Calculated properties

Compound; Space group; System; Theory; Remark; Result
ordered Rb1.75Li0.25O; P-43m, #215; -; HSE06; doubtful: the cell and its end members may not have kept one structure; mixing enthalpy with respect to Fm-3m Li2O and Fm-3m Rb2O 159.7 meV per atom
WTiMo2Te8; Pmm2, #25; under 2 GPa pressure; HSE06; -; DOS near E_F (about ±0.4 eV) 0.258 states/eV per atom
Y2ScCu3O6; C2/m, #12; -; r2SCAN; -; average volume per atom 14.4 Å³/atom
Ag4Si; Cmmm, #65; -; PBEsol; -; average volume per atom 17.3 Å³/atom
AuGeAs2; C2/m; at 20 GPa; PBEsol; -; wavenumber of the lowest-lying optical phonon at the Brillouin zone centre (negative if imaginary) 55.09 cm^-1
SrTe; P63/mmc, #194; +1.2% axial strain in the [11-20] direction; r2SCAN; -; average volume per atom 38.4 Å³/atom
ordered Mg0.5Zn1.5LaAl2; P-4m2, #115; -; PET-MAD-S 1.6 (machine-learned potential); without LO-TO splitting; highest optical phonon frequency at Γ 316 cm^-1
AlBN2; R3m; at 3 GPa; PBEsol; -; calculated minimum direct band gap 3.834 eV